Simulation summary

V3Fe (Pm-3n) (-2.25% biaxial strain in the (001) plane) was studied in r²SCAN (remark: without LO-TO splitting), where its highest optical phonon frequency at Γ equals 385 cm-1.